Computed values

compound  system  theory  spin population summed over all La atoms [electrons]  spin population summed over all O atoms [electrons]
A-type lanthana  V_O, charge -2, spin 1, on the O site with 4 La at a mean 2.39 Å, about C3v symmetry  r2SCAN on HSE06 geometries  1.24  0.76